Simulation summary

| Formula | Space group | Case | Method | Remark | Result |
|---|---|---|---|---|---|
| monoclinic ZrO2 | P21/c | La on Zr's site next to a vacancy of O, charge +2, spin 1/2, on the O site with 3 Zr at a mean 2.09 Å, about C1 symmetry, nucleus: Zr with 7 O at 2.04 to 2.62 Å, 2.62 Å from the atom with the most spin | DD-PBE0 on HSE06 geometries | - | quadrupole interaction constant eQV_zz/h for zirconium-91 -54.0 MHz; Voronoi spin population of the atom -0.004 electrons |
| ZrHfO4 | Pc | W_Hf-O_i associate, polar orthorhombic phase, Hf and Zr in alternate (001) planes, charge +1, spin 1/2, about C1 symmetry, nucleus: Zr with 8 O at 2.13 to 2.46 Å, 4.4 Å from the atom with the most spin | DD-PBE0 on HSE06 geometries | not checked against measurements; this charge is never the stable one | quadrupole interaction constant eQV_zz/h for zirconium-91 15.2 MHz |